Calculated properties

## 3C-SiC:OV⁰ (back atoms: Sn, Sn, Sn) at ε = (+0.8, +0.8, 0)%
PBE results
zero-phonon line: 1.240 eV
Huang-Rhys factor S: 1.06
Stark dipole along z: -1.87 D